Simulation summary

crystal; system; method; remark; result
amorphous SiO2 with 1.4 free OH per nm²; "etch step (*O)2Si(OH)2 + H2O(g) → (*O)Si(OH)3 + *OH (H2O breaking the Si-O back bond; once the site has reacted with 1 H2O), at the Si that starts bonded to O at 1.61, O at 1.62, O at 1.63 and O at 1.63 Å, whose 1.63 Å bond breaks, 1.45 nm² cell"; transition-state theory on HSE06-D3(BJ)//r2SCAN+rVV10; "r2SCAN+rVV10 missed its lab check on barriers; a higher saddle may lie on the way; one patch of a glass that a learned potential made; one site of one small amorphous model; the surface is metastable, as it has a lower form"; "log10 of the reaction rate per free site in s⁻¹ from the gas phase at 1 Torr and 25 °C -13.0; log10 of the reaction rate per free site in s⁻¹ from the gas phase at 1 Torr and 250 °C -6.8; log10 of the reaction rate per free site in s⁻¹ from the gas phase at 1 Torr and 600 °C -3.4; log10 k (k in s⁻¹, reaction from the adsorbed state, 25 °C) -11.1; log10 k (k in s⁻¹, reaction from the adsorbed state, 250 °C) -1.2; log10 k (k in s⁻¹, reaction from the adsorbed state, 600 °C) 4.1"
Ge(110) with H termination away from the reaction site; reaction Si3H8(g) → Si3H7* + H* (dissociative adsorption) at two bonded surface atoms (bare Ge and bare Ge), slab model with a 1.36 nm² lateral cell; transition-state theory on r2SCAN+rVV10; "this method missed its lab check on barriers; a lower path may exist"; "log10 of the reaction rate per free site in s⁻¹ from the gas at 1 Torr and 300 °C -2.8; log10 of the reaction rate per free site in s⁻¹ from the gas at 1 Torr and 400 °C -2.3; log10 of the reaction rate per free site in s⁻¹ from the gas at 1 Torr and 500 °C -2.0; log10 of the surface reaction rate constant in s⁻¹, starting from the adsorbed state, at 300 °C 5.0; log10 of the surface reaction rate constant in s⁻¹, starting from the adsorbed state, at 400 °C 6.1; log10 of the surface reaction rate constant in s⁻¹, starting from the adsorbed state, at 500 °C 6.8"
otherwise H-terminated 4H-SiC(11-20); reaction H(g) + F* → HF(g) (abstraction by a radical) at a surface Si atom, adjacent C-H group, surface supercell of 1.07 nm²; transition-state theory on r2SCAN+rVV10; "this method missed its lab check on barriers; a barrierless path may exist; a lower path may exist"; "log10 of the reaction rate per free site in s⁻¹ from the gas at 1 Torr and 1100 °C 0.4; log10 of the reaction rate per free site in s⁻¹ from the gas at 1 Torr and 1350 °C 1.3; log10 of the reaction rate per free site in s⁻¹ from the gas at 1 Torr and 1600 °C 2.0"
Si₃N₄ (amorphous, surface NH₂: 4.3 nm⁻², surface NH: 4.3 nm⁻²); etch step (*N)3SiF + HCl(g) → (*N)2SiClF + *NH (HCl breaking the Si-N back bond), at the silicon atom that originally has one 1.61 Å Si-F bond and 1.74, 1.74 and 1.75 Å Si-N bonds, losing the 1.74 Å bond, 1.16 nm² per cell; transition-state theory on HSE06-D3(BJ)//r2SCAN+rVV10; "r2SCAN+rVV10 missed its lab check on barriers; a higher saddle may lie on the way; its edge-sharing tetrahedra may be unusually reactive; one patch of a glass that a learned potential made; one site of one small amorphous model; the saddle covers only a later part of the step; the surface is metastable, as it has a lower form"; "log10 of the reaction rate per free site in s⁻¹ from the gas phase at 1 Torr and 250 °C -11.0; log10 of the reaction rate per free site in s⁻¹ from the gas phase at 1 Torr and 600 °C -5.7"